Q: What does r2SCAN on r2SCAN+rVV10 geometries give for a surface N atom (bonded to 3 Ga, and to Mo of the adsorbate; 0.1 Å above the adsorbate-free surface's top heavy atom) beside reacted MoO2Cl2 (split into ClMoO2 (on Ga and N) and Cl (on Ga)) on clean GaN(10-10) (coverage 1.01 × 10¹⁴ cm⁻²) (remark: other products may be lower)?
A: The Bader charge of N (ground state) is -1.51 e and the Bader charge of N (with the core hole, counting its charge) is -1.30 e.